| Formula | Symmetry | Theory | Bulk modulus [GPa] |
|---|---|---|---|
| Ag2BiSbF8 | I4/mmm, #139 | PBEsol | 82 |
| Hf4VN4 | I4/m, #87 | PBEsol | 242 |
| Co5InAl4 | P4/mmm, #123 | PBEsol | 183 |
| Fe2PtNi5 | Cmmm, #65 | SevenNet-l3i5 (machine-learned potential) | 186 |
| CaZnIn4 | Cmcm | MACE-MPA-0 (machine-learned potential) | 36 |
| NaZn2AlSeS3 | Cm | PBEsol | 58 |
| antiperovskite Sr3SnO | Pm-3m | SevenNet-l3i5 (machine-learned potential) | 36 |
| Ca2Pd3Pt3Al4 | Cmmm | PBEsol | 132 |